First-principles data

formula, system, functional, remark, result
a-W4La, -, r2SCAN, a learned potential made the glass; the alloy has partly unmixed, "ρ (Kubo-Greenwood, 300 K) 151 uOhm cm"
"melt-quenched amorphous Si-Te-Sn (39 at.% Te and 15 at.% Sn, balance Si)", -, r²SCAN+rVV10, a learned potential made the glass, harmonic phonon specific heat at 100 K 0.187 kJ/(kg K); harmonic phonon specific heat at 150 K 0.228 kJ/(kg K); harmonic phonon specific heat at 200 K 0.253 kJ/(kg K); harmonic phonon specific heat at 250 K 0.270 kJ/(kg K); harmonic phonon specific heat at 300 K 0.280 kJ/(kg K); harmonic phonon specific heat at 400 K 0.292 kJ/(kg K)
"melt-quenched amorphous C-B (5 at.% B, balance C, density 3.021 g/cm³)", -, r²SCAN+rVV10, a learned potential made the glass, harmonic phonon specific heat at 100 K 0.0580 kJ/(kg K); harmonic phonon specific heat at 150 K 0.169 kJ/(kg K); harmonic phonon specific heat at 200 K 0.325 kJ/(kg K); harmonic phonon specific heat at 250 K 0.501 kJ/(kg K); harmonic phonon specific heat at 300 K 0.680 kJ/(kg K); harmonic phonon specific heat at 400 K 1.00 kJ/(kg K)
melt-quenched amorphous silicon strontium aluminum titanium oxide (Si0.37Sr0.35Al0.19Ti0.09O1.555), -, HSE06, a learned potential made the glass, calculated E_g (with band tails) 5.126 eV
amorphous Sb25Se75, -, a learned potential, -, ρ 4.965 g cm⁻³; number of atoms per unit volume 33.343 atoms/nm³
melt-quenched amorphous Si-Ti-Y-O (cation ratio Si:Ti:Y = 85:9:6), -, HSE06, a learned potential made the glass, calculated E_g (with band tails) 4.636 eV
"melt-quenched amorphous N-W-Si (41 at.% W and 17 at.% Si, balance N)", -, r2SCAN, a learned potential made the glass; this method failed its lab check, κ_total at 300 K 1.86 W m⁻¹ K⁻¹; electron thermal conductivity at 300 K 1.42 W m⁻¹ K⁻¹; lattice thermal conductivity κ_L at 300 K 0.43 W m⁻¹ K⁻¹
melt-quenched amorphous Ga2O3, "Gd dopant on a Ga site, averaged over sites", r2SCAN, the same calculation in HSE06 failed its lab check; a learned potential made the glass, charge-state transition level (1+/0) referenced to the VBM -0.01 eV
melt-quenched amorphous ZnSnO3, "Li interstitial defect, average over sites, Fermi level at the valence band maximum, chemical potential of Li set to bcc metal", r2SCAN, the same calculation in HSE06 failed its lab check; a learned potential made the glass, formation energy E^f[X^q] at q = +1 -3.70 eV
melt-quenched amorphous tin gallium magnesium oxide (Sn0.71Ga0.16Mg0.13O1.79), -, r²SCAN+rVV10, a learned potential made the glass; this method failed its lab check; its conductivities tend to be low, thermal conductivity at 600 K from Allen-Feldman theory 0.964 W m⁻¹ K⁻¹
melt-quenched amorphous Si32.5La6.7O32.2N28.6, -, r²SCAN+rVV10, a learned potential made the glass; this method failed its lab check; its conductivities tend to be low, thermal conductivity at 600 K from Allen-Feldman theory 1.09 W m⁻¹ K⁻¹
melt-quenched amorphous Ta-Lu-O (cation ratio Ta:Lu = 93:7), -, r²SCAN+rVV10, a learned potential made the glass, amorphous limit of thermal conductivity (Cahill–Pohl) at 300 K 0.75 W m⁻¹ K⁻¹; high-temperature limit of the Cahill-Pohl minimum thermal conductivity 0.80 W m⁻¹ K⁻¹; longitudinal speed of sound 3.99 km s⁻¹; v_T 2.17 km s⁻¹
melt-quenched amorphous Si23.8Mg18.7O40.3N17.3, -, a learned potential, -, ρ 2.776 g cm⁻³; number of atoms per unit volume 83.274 atoms/nm³; mean cation coordination number 4.350
melt-quenched amorphous hafnium aluminum silicon oxide (Hf0.47Al0.33Si0.2O1.835), -, r²SCAN with HSE06's shift, a learned potential made the glass, calculated Tauc gap 5.814 eV; refractive index at 633 nm 1.869
amorphous Si88La12 oxynitride with 22% N, -, HSE06, a learned potential made the glass, calculated E_g (with band tails) 4.681 eV
melt-quenched amorphous Ta2O5, "Pd dopant on a Ta site, averaged over sites", HSE06, this method missed its lab check; a learned potential made the glass, "ε_vert(-4→-3) − E_VBM 2.75 eV; E_C − E_t, vertical transition -4 → -3 2.14 eV"